DFT results

Sc4C (10-12) surface [#164], top layer half a plane of C, then Sc
functional: r2SCAN
surface energy: 1.56 J/m^2

Sc6Se5S (10-1) surface [#12], top layer Sc, then Sc4Se5S
functional: r2SCAN
surface energy: 0.60 J/m^2

alpha-CsB5O8 (100) surface, top layer O, then O and BO
functional: r2SCAN
surface energy: 0.25 J/m^2

BaCuO2 (001) surface [#63], top layer BaCuO2, then BaCuO2, pattern: 1 of 2 that end so
functional: r2SCAN
surface energy: 0.76 J/m^2

Ba3Ag [Cmcm], (010) surface, ending in Ba over 2 Ba
functional: r2SCAN
surface energy: 0.28 J/m^2

Sr2LaPt (100) surface [#129], top layer Sr2LaPt, then Sr2LaPt
functional: r2SCAN
surface energy: 0.65 J/m^2

Fe8Al2Si [C2/m], (51-1) surface, ending in Fe8Al2Si over Fe8Al2Si
functional: r2SCAN
surface energy: 2.08 J/m^2

ScRh2Ge (101) surface [#139], top layer half a plane of Sc, then Rh
functional: r2SCAN
surface energy: 1.87 J/m^2

Ba3SiI2 (111) surface [#70], top layer Ba, then I
functional: r2SCAN+rVV10
surface energy: 0.49 J/m^2

α-MnAs (0001) surface [#194], top layer half a plane of Mn, then As
functional: r2SCAN
surface energy: 1.26 J/m^2

Ti2V2Ru [I4/mmm], (103) surface, ending in V over Ti
functional: r2SCAN
surface energy: 2.51 J/m^2

SnO(SO4) [#15], (100) surface plane, top layer O, then O and SnOS
functional: r2SCAN
surface energy: 0.52 J/m^2

Li4NpO5 (110) surface [#87], top layer Li, then O and Li
functional: r2SCAN
surface energy: 0.59 J/m^2

ScNb2O6 (100) surface [#14], top layer O, then Nb
functional: r2SCAN
surface energy: 1.13 J/m^2

Y3Ag2Al3 (010) surface [#63], top layer 2 Y, then 2 Al
functional: r2SCAN
surface energy: 1.05 J/m^2

Co4Ni (101) surface [#87], top layer Co, then Co and Ni
functional: r2SCAN
surface energy: 2.71 J/m^2

NbAs2 (20-1) surface [#12], top layer As, then As and Nb
functional: r2SCAN
surface energy: 1.10 J/m^2

1T-SnSe2 [P-3m1], (0001) surface, ending in Se over Sn
functional: r2SCAN+rVV10
surface energy: 0.14 J/m^2

BaBi6O4(PO4)4 (001) surface [#2], top layer Bi, then O
functional: r2SCAN
surface energy: 0.54 J/m^2

HoIn3 (111) surface [#221], top layer HoIn3, then HoIn3
functional: r2SCAN
surface energy: 0.70 J/m^2

Ge2SbTe4 (001) surface [#12], top layer Te, then Ge
functional: r2SCAN+rVV10
surface energy: 0.35 J/m^2

ZrPtGe (100) surface [#62], top layer Zr, then Pt
functional: r2SCAN
surface energy: 2.12 J/m^2

ZnSnAsP (001) surface [#24], top layer half a plane of As, then Sn
functional: r2SCAN
surface energy: 0.74 J/m^2

double perovskite Ba2MnWO6 (110) surface [#225], top layer 2 O, then Ba2MnWO2
functional: r2SCAN+U
surface energy: 1.00 J/m^2

Ba6In5N [R-3c], (0001) surface, ending in half a plane of N over In
functional: r2SCAN
surface energy: 0.60 J/m^2

Li2B10H10 (10-11) surface [#181], top layer H (out of BH4), then half a plane of H, B, LiH, BH3 (out of BH4) and B
functional: r2SCAN
surface energy: 0.13 J/m^2

YMgNi4 [F-43m], (100) surface, ending in half a plane of Mg over 2 Ni
functional: r2SCAN
surface energy: 1.82 J/m^2

Ni2Pt7 (0001) surface [#162], top layer 3 Pt, then Ni2Pt
functional: r2SCAN
surface energy: 1.31 J/m^2

Gd3(BO3)S3 [P-1], (011) surface, ending in S over O
functional: r2SCAN
surface energy: 0.75 J/m^2

In2SnSe (101) surface [#122], top layer half a plane of In, then Se, In and Sn
functional: r2SCAN+rVV10
surface energy: 0.59 J/m^2

Ta2PtS6 (20-1) surface [#12], top layer S, then 2 S
functional: r2SCAN+rVV10
surface energy: 0.20 J/m^2

BaGdAuSe3 (130) surface [#63], top layer Au, then BaSe
functional: r2SCAN+rVV10
surface energy: 0.57 J/m^2